At the r2SCAN+rVV10 level, Ru(EtCp)2 adsorbed on fluorinated β-Ga2O3(010), with 2.9 terminal F and 8.7 bridging F per nm² (associative (non-dissociative) adsorption at 0.73 nm⁻²) (remark: the surface is metastable, as it has a lower form; a bond of the surface opens) shows a min. d(Ru–Ga), adsorbate Ru to surface Ga of 2.61 Å, a largest Ru-C bond length change upon adsorption of 0.051 Å and a maximum adsorption-induced C–C bond length change of -0.015 Å.